{"compound": "4H-silicon carbide", "system": "Zn substituting for C, 4H phase, 1×10²⁰ defects/cm³ on C h sites, +1 charge state, spin moment 3 μB each, excluding scattering by free carriers, isotropic average", "method": "r²SCAN + T-matrix and Boltzmann transport", "remark": "this method missed its lab check on dopants that give free carriers; leaves out scattering by the defect's spin or reorientation", "lattice thermal conductivity κL at 300 K in the mass-only approximation for defect scattering [W/m-K]": 215}